Calculated properties

When the neutral Ti vacancy (V_Ti) in C5Ta2Ti2W (R-3m, rhombohedral) (40-atom cell, from the pure elements) is calculated with PBEsol, the E_f is 6.15 eV.
We ran vdW-DF on the neutral C vacancy (V_C) (2-fold site) in C4CaO4 (I4_1/amd, tetragonal) (36-atom cell, from the pure elements) (remark: doubtful: it includes the strain energy of another functional's geometry) and found that its E_f is 0.92 eV.
We ran r²SCAN+SOC on neutral antisite Ti on the Si sublattice (Ti_Si) (next to 4 Mo, 2 Si and 4 Ti) in Mo4Si5Ti2 (C2/c, monoclinic) (44-atom cell, from the pure elements) and found that its E_f is 1.79 eV.
We ran r²SCAN+SOC on the neutral Sn vacancy (V_Sn) in PSnTe2Y4 (P2/m, monoclinic) (32-atom cell, from the pure elements) (remark: doubtful: it includes the strain energy of another functional's geometry) and found that its E_f is 2.59 eV.